- BaTi₆O₁₃ [P1̄], (100) face, top layer O, then O and TiO: DFT-r2SCAN tensile surface stress averaged over directions -0.5 N/m